When Eu2 H6 Ru1 (Fm-3m) is calculated with r2SCAN meta-GGA, the calculated smallest direct band-gap energy E_g,dir is 0.15 eV.